First-principles data

r2SCAN+rVV10 gives C18H16N4Pt (space group C2/c) a ΔHf of 0.0 eV/atom.